1. CdSiAs2 (R3m), ε_biax = +1.2% in the (0001) plane: DFT (PBEsol) volume 24.9 Å³ per atom
2. AuCuNiSn (Pmm2): PET-OMat-S (machine-learned potential) volume 15.7 Å³ per atom